Simulation summary

beryllium diphosphide in C2/c, In replacing P (site 2 of 5), 1-in-32 replacement / r²SCAN / cell length a: 10.07 angstrom / unit-cell edge length b: 10.19 angstrom / unit-cell parameter c: 7.964 angstrom / ⟨dNN⟩ (dopant site, 4-fold coordination): 2.500 angstrom / lattice volume change on a per-atom basis: 1.810 %